According to DFT (PBEsol), the band of the bend of OH bonded to Al and In (the higher in wavenumber of 2 such; one mode per cell) at the reacting site after the step O-AlCl2* + H2O → O-AlCl(OH)* + HCl (earlier: AlCl3 monomer binds at O-H and loses Cl as HCl) on a-InGaZnO₄ with 6.9 surface OH sites per nm² (in-plane cell area of 1.2 nm²) (remark: not checked against measurements; one small patch, and a learned potential made the glass; the product may have lower forms) has a surface-normal component of the infrared intensity per cell of 5.1 km/mol.

According to DFT-LDA, polar o-Hf₀.₅Zr₀.₅O₂ with 6.25% of the cations replaced by Tb and 1.56% of the O sites left vacant as compensation (stress-free cell, one SQS of composition Hf₁₅Zr₁₅Tb₂O₆₃, uniform +P to -P reversal, polar ↔ spacer layers) (remark: not checked against measurements) has a polarization switching barrier of 42.3 meV per formula unit, an energy offset of the reversed-polarization state from the starting state, without dopant migration of 19.0 meV per formula unit and a Psp (half the switching charge along c) of 51.0 μC cm⁻².

At the r2SCAN meta-GGA level, an H atom (of a hydroxyl; nearest O at 0.971 and 2.47 Å; its O has Zn at 2.23 Å (which has 5 O), Ga at 2.32 Å (5 O), In at 2.39 Å (6 O), In at 2.45 Å (6 O)) at an O vacancy holding two H (charge +2; as one H on metal and a hydroxyl; the missing O was bonded to 1 In and 2 Ga; nearest metals Ga at 1.9 Å, In at 2.1 Å, Ga at 2.5 Å, In at 3.1 Å and Ga at 3.5 Å) in amorphous In-Ga-Zn oxide (In:Ga:Zn = 2:3:1) (remark: such values missed their lab check, which had only other elements; a learned potential made the glass) shows an electric quadrupole coupling constant C_Q of the ²H nucleus of 0.287 MHz and a ηQ of 0.01.

At the r2SCAN on r2SCAN+rVV10 geometries level, one Ar atom in glassy SnO₂ (at one cell's bottleneck, in a ring of 5 Sn and 5 O atoms, centred 1.59 Å from the nearest atom of the undisturbed glass, closest contact Ar to O 2.43 Å) (remark: not checked against measurements; a learned potential made the glass; bonds of the glass change; a lower path may be missing) shows an Ea for permeation (highest transition state on the easiest route through the glass vs. the free gas) of 5.43 eV and a bottleneck energy of the easiest diffusion path through the glass, relative to the most stable site of 3.25 eV.

At the RPBE on rescaled r2SCAN geometries level, an unsupported 0.56-nm-thick nanosheet with (100) faces, made of palladium monosilicide (PdSi) (Pnma) (8 atomic planes, both surfaces ending in Si 0.97 Å above the adjacent Pd plane as cut) (remark: not checked against measurements) shows an excess energy with respect to bulk at 0 K of 0.428 eV/atom and an excess energy normalized by the nominal surface area at 0 K of 1.27 J/m^2.

At the HSE06 hybrid DFT level, Hf on Al's site next to Hf on Al's site in wurtzite AlN (P63mc) (in its lowest form at each charge) (remark: not checked against measurements) shows a ΔE^f (q = +1, EF = Ev, hydrostatic, ΔV/V0 = -1.5%) of 349 meV, a ΔE^f (q = +1, EF = Ev, hydrostatic, ΔV/V0 = +1.5%) of -336 meV, a formation enthalpy change of the defect in charge state +1 with -2% equibiaxial strain in the (001) plane, Fermi energy at the valence-band edge of 580 meV, a formation enthalpy change of the defect in charge state +1 with +2% equibiaxial strain in the (001) plane, Fermi energy at the valence-band edge of -627 meV, a ΔE_form (-1% strain, uniaxial stress ∥ [100], q = +1, EF at VBM, most stable orientation) of 82 meV and a ΔE_form (+1% strain, uniaxial stress ∥ [100], q = +1, EF at VBM, most stable orientation) of -117 meV.

According to r2SCAN meta-GGA, Si at the Σ5 CSL twist boundary on the (001) plane of fcc Al (1.25 at/nm² of solute) (remark: this method missed its lab check) has a minimum segregation energy over all sites, relative to the most stable bulk Al site (negative if bound) of -0.28 eV.

At the r2SCAN meta-GGA level, an In atom (neighbours O at 2.08, 2.09, 2.11, 2.19 and 2.26 Å; nearest metal In at 3.16 Å; 2.41 Å from the defect) at interstitial H (charge +1; as a hydroxyl; nearest metals In at 2.4 Å, In at 2.4 Å, In at 2.8 Å, In at 2.9 Å and In at 2.9 Å) in a-In-Ga-O (cation ratio In:Ga = 3:1) (remark: not checked against measurements; a learned potential made the glass; without the cell's charged background, about 0.2 eV higher per unit of positive charge; with the core hole its sign may differ) shows an initial-state contribution to the In 1s binding energy shift from the average over In atoms in the defect-free film of 0.28 eV and an initial-state In 1s core-level binding energy shift relative to the same atom in the defect-free structure of 0.34 eV.

At the r2SCAN+rVV10 level, tetragonal (P42/nmc) Hf₀.₅Zr₀.₅O₂ doped with Sr on 3.12% of the cation sites, with compensating vacancies on 1.56% and uncompensated vacancies on 1.56% of the O sites (fully relaxed, single Zr₁₆Hf₁₅SrO₆₂ SQS) (remark: the tetragonal cell is distorted, and is tetragonal only on average) shows an effective coordination of O atoms of 3.4 and a mean O bond length of 2.146 Å.

At the PBEsol at r2SCAN's lattice level, F on C's site next to vanadium (V, which isn't a vacancy) on Si's site in 4H-SiC (P63mc) (4H polytype, charge -1, Cs symmetry, atom: the defect's F, with 1 Si and 1 V as neighbours) shows an Einstein frequency along the stiffest axis (all other atoms fixed) of 694 1/cm.

According to optB88-vdW//rev-vdW-DF2, the reaction Hf(MeCp)(CH3)* → Hf(CH3)* + (MeCp)* on Si-terminated HfSi(210) (axes b < c < a) (remark: the same calculation in rev-vdW-DF2 missed its lab check) has a forward activation barrier from the adsorbed reactant of 2.15 eV.

At the HSE06 hybrid DFT level, the (Cu(Zn)–In(Zn)) defect complex in wurtzite zinc monoxide (charge +1, spin 1/2, about C1 symmetry, nucleus: Cu with 4 O at 1.91 to 2.14 Å, part of the defect and with the most spin) (remark: transition-metal guests' couplings missed their lab check; the orbital term is left out, and may be large) shows an anisotropic part (A∥ − A_iso)/2 of the ⁶³Cu hyperfine interaction of -287 MHz.

At the r2SCAN meta-GGA level, a Ga atom (bonded to 4 O; 3.92 Å from the defect) at an O vacancy holding two H (charge 0; as two H on metals; the missing O was bonded to 2 In and 2 Ga; nearest metals Ga at 2.2 Å, Ga at 2.2 Å, In at 2.3 Å, In at 2.8 Å and In at 3.4 Å) in a-In-Ga-O (cation ratio In:Ga = 1:1) (remark: not checked against measurements; a learned potential made the glass; with the core hole its sign may differ) shows an initial-state contribution to the Ga 1s binding energy shift from the average over Ga atoms in the defect-free film of 0.32 eV and an initial-state Ga 1s core-level binding energy shift relative to the same atom in the defect-free structure of 0.01 eV.

According to RPBE on rescaled r2SCAN geometries, He bound to the C vacancy in tantalum(IV) carbide (TaC) (Fm3̄m) (He coordinated by 3 Ta and 3 C, vacancy formation energy included, He referenced to He gas and removed C to elemental C) (remark: not checked against measurements) has a solution energy without ZPE correction of 4.40 eV and a ZPE-corrected solution energy (ZPE from r2SCAN) of 4.48 eV.

At the transition-state theory with Eckart tunneling on PW6B95-D3(BJ)//ωB97X-D3(BJ) level, the gas-phase silylation Cu(iPr-amd) + Si2Cl6 → Cu(SiCl3) + SiCl3N(C(CH3)(NCH(CH3)2))(CH(CH3)2) (iPr-amd: N,N'-diisopropylacetamidinate) (remark: not checked against measurements; in ωB97M-V at 300 °C it's limited by collisions, so only an upper bound; overstated, as the saddle lies below the reactants; the pair may be trapped as a complex) shows a log10 of the high-pressure-limit rate constant (cm³ molecule⁻¹ s⁻¹) at 100 °C of -9.7, a log10 of the high-pressure-limit rate constant (cm³ molecule⁻¹ s⁻¹) at 200 °C of -9.6, a log10 of the high-pressure-limit rate constant (cm³ molecule⁻¹ s⁻¹) at 300 °C of -9.6 and a log10 of the high-pressure-limit rate constant (cm³ molecule⁻¹ s⁻¹) at 400 °C of -9.6.

At the RPBE//rev-vdW-DF2 level, Rh(EtCp)(CO)2 adsorbed on Rh(111) precovered with 5.7 NH per nm² (in-plane cell area 1.57 nm²) (remark: the same calculation in rev-vdW-DF2 missed its lab check on clean surfaces; it may split as it lands) shows a change in adsorption energy relative to the clean surface (positive = weaker binding) of 1.20 eV.

According to r2SCAN+rVV10, a polar orthorhombic Hf₀.₅Zr₀.₅O₂(111) thin film (space group Pca2_1) with platinum (111) top and bottom electrodes shorted together (6 cation planes thick, ordered alloy, fcc Pt strained to fit the film, abrupt single-domain model, polarization counted from cubic fluorite, with 1/2 O added for each outermost cation at its top interface, polarized toward the top interface) (remark: not checked against measurements; the film became distorted at an interface) has an average out-of-plane polar cation–anion displacement in the bulk of 0.17 Å.

At the binary-encounter-Bethe (BEB) theory on G0W0 levels//ωB97X-D3(BJ) level, gaseous WCpH (name: (cyclopentadienyl)hydridotungsten) (remark: not checked against measurements) shows a Maxwell-averaged electron ionisation rate coefficient ⟨σv⟩ at Te = 2 eV of 2.3e-15 m³/s, a Maxwell-averaged electron ionisation rate coefficient ⟨σv⟩ at Te = 3 eV of 1.1e-14 m³/s, a Maxwell-averaged electron ionisation rate coefficient ⟨σv⟩ at Te = 5 eV of 4.6e-14 m³/s and a Maxwell-averaged electron ionisation rate coefficient ⟨σv⟩ at Te = 10 eV of 1.8e-13 m³/s.

At the ωB97X-D3(BJ) level, the gas-phase reaction of HfI₄ with (CH₃)₃CNH₂ to form Hf((CH₃)₃CNH)I3 by proton transfer and HI elimination shows a Hf-N bond length in the first product (bond formed by the reaction) of 1.98 Å, a Mayer bond index for the Hf-N bond formed in the first product of 1.26, a Hirshfeld partial charge on the Hf atom of the first product of 0.49 e, a r(H–I) for the bond formed in the second product of 1.61 Å and a Mayer bond order of the new H-I bond in the second product of 0.99.

According to rev-vdW-DF2, an ordered monolayer of the phosphonic acid C4H11O3P (R-PO(OH)2 → RPO3H* + H*, R = butyl, H* on a surface anion) on bare tetragonal SrTiO3(001), TiO2-ended (2.2 molecules/nm², 2 per cell) has a no. of gauche bonds in tails of 0 per cell, an average number of bonds to the surface of 2 per molecule and an average length of the bonds between the molecule's oxygen and surface titanium of 1.98 Å.

At the r2SCAN meta-GGA level, Be impurity at the Σ9 (114)[11̄0] symmetric tilt grain boundary in body-centered cubic Mo (A = 0.84 nm² per solute) (remark: not checked against measurements) shows a free surface segregation energy E_seg (bulk Mo substitutional reference, most stable site on either fracture surface, exothermic negative) of -1.52 eV.

At the HSE06-D3(BJ)//r2SCAN+rVV10 with a CCSD(T) cluster correction level, the etch step (*Si)3Si(OCH3) + HCl(g) → (*Si)2SiCl(OCH3) + *SiH (HCl breaking the Si-Si back bond) on Si(111) surface with each topmost Si atom bonded to one H atom (simulation cell of 1.15 nm²) (remark: not checked against measurements) shows an initial-state adsorption energy Ead (negative for binding) of -0.29 eV and an E_rxn (product minus isolated reactants) of -0.06 eV.

According to RPBE//rev-vdW-DF2, the Si₂Cl₆* → 2 SiCl₃* reaction on silicon-terminated NiSi₂(111) carrying a 5.2 nm⁻² CH₂CHCH₂ precoverage (in-plane cell area 1.15 nm²) (remark: the surface itself rearranges; the layer has a lower arrangement that the search missed; the barrier may be too high, as the path starts above the reactants' lowest state; the layer rearranges into a higher form than its reference, and a lower one may exist; the search may have missed a lower arrangement of the layer; the barrier may be too low, as DFT didn't follow the whole path; the reactant is unbound in this method, so this means little) has a forward activation barrier from the adsorbed reactant of 8.47 eV.

According to PBE0-D3(BJ)/SMD//B3LYP-D4, Ge–Ge oxidation in GeH(OH)₂–GeH₃ (Ge cluster model) by ClO⁻(aq) (reactants plus 3 explicit H2O, etchant conc. 1 M, multistep oxidative route) (remark: this method missed its lab check; no saddle was found, so a constrained structure stands in for it; in ωB97M-V/SMD it lies below a neighboring minimum, so is no barrier from that side) has a G_rel of the 1st TS (forming Ge–O bond, 25 °C, zero at separated reactants) of 35.6 kJ mol⁻¹.

At the rev-vdW-DF2//r2SCAN+rVV10 level, ZnEt2 adsorbed on bare Ge(111), with adatoms and rest atoms (2×2) (coverage 0.60 per nm², reacted: split into ZnC2H5 (on Ge) and C2H5 (on Ge), 1 Zn-C bond opened) (remark: the same calculation in r2SCAN+rVV10 missed its lab check; other products may be lower) shows a reactive adsorption energy from the gas (negative if exothermic) of -1.57 eV.

At the ωB97X-D3(BJ) level, the reaction of Ni(tmeda)Cl₂ with F in the gas phase to form Ni(CH₃N(CH₃)CH₂CHN(CH₃)CH₃)Cl₂ + HF (tmeda: tetramethylethylenediamine) (remark: spin-contaminated) shows an entropy of the doublet transition state relative to the separated reactants at 298 K and 1 bar of -111.9 J/(mol K) and a ΔZPVE from the separated reactants to the doublet TS of -9.2 kJ mol⁻¹.

At the rev-vdW-DF2 level, one substitutional Ir in the first layer of Ni(111) in its ferromagnetic state (remark: this method missed its lab check on pure metals) shows an E_sub (Ir from Ir(s), Ni to FM Ni(s)) of 0.10 eV and an E_segr from a like site at 4.0 Å depth to this site (negative if exothermic) of -0.05 eV.

According to optB88-vdW on rev-vdW-DF2 geometries, an ordered monolayer of the sulfonic acid C4H10O3S (R-SO3H → RSO3* + H*, R = butyl, H* on a surface anion) on clean (101) facet of anatase-phase TiO₂ (2.58 molecules/nm², 1 per cell) (remark: this kind of calculation missed its lab check; such changes were mostly too negative) has a change in work function after coating, taken as the vacuum-level step with band bending neglected of -1.11 eV.

According to B3LYP-D4/C-PCM, the second transition state in the aqueous cleavage of the Si-C bond of Si(OH)3-C6H5 (a cluster model of a low-k film, as made or after a plasma) by acid hydrolysis with H3O⁺ (3 further explicit waters, etchant at 1 mol/L, direct path with no adduct; at this point: Si-O forms and Si-C breaks) has a Si(central)–C(leaving) bond length of 2.201 Å, a modulus of the imaginary frequency ωi of 124 1/cm, a Si···O distance for the bond being formed of 2.610 Å and an entering group–reaction centre–leaving group angle of 174 °.

At the binary-encounter-Bethe (BEB) theory on G0W0 levels//ωB97X-D3(BJ) level, gaseous InMe2(iBu) (name: isobutyldimethylindium) (remark: not checked against measurements) shows a Maxwell-averaged electron ionisation rate coefficient ⟨σv⟩ at Te = 2 eV of 6.8e-16 m³/s, a Maxwell-averaged electron ionisation rate coefficient ⟨σv⟩ at Te = 3 eV of 5.2e-15 m³/s, a Maxwell-averaged electron ionisation rate coefficient ⟨σv⟩ at Te = 5 eV of 3.3e-14 m³/s and a Maxwell-averaged electron ionisation rate coefficient ⟨σv⟩ at Te = 10 eV of 1.7e-13 m³/s.

According to r2SCAN meta-GGA, the Se(O) defect in B-diniobium pentoxide (Wyckoff position 8f, coordinated by 2 Nb at 1.94 Å on average) has a QTAIM charge of the Se atom with the defect in the +6 charge state of 2.15 e, a QTAIM charge of the Se atom with the defect in the +5 charge state of 1.63 e, a QTAIM charge of the Se atom with the defect in the +4 charge state of 1.25 e, a QTAIM charge of the Se atom with the defect in the +2 charge state of 0.21 e and a QTAIM charge of the Se atom with the defect in the 0 charge state of -0.57 e.

According to HSE06 hybrid DFT, interstitial O near the a-HfO₂/a-InGa₃Zn₂O₈ interface (in amorphous HfO₂, 3.4 Å away from interface 2, relaxed coordination 2 × Hf + 1 × O in charge state +2 and 3 × Hf in charge state -2) (remark: one site in one model; the glass itself may hold the carrier; includes a wider rearrangement of the stack; not converged with the cell's size; this method missed its lab check) has an Et − Ev (+2/+1), a-InGa₃Zn₂O₈ of 0.74 eV, a (+2/+1) charge transition level below the CBM of amorphous InGa₃Zn₂O₈ of 2.12 eV, an Et − Ev (+2/+1), a-HfO₂ of 0.65 eV and a (+2/+1) charge transition level below the CBM of amorphous HfO₂ of 4.90 eV.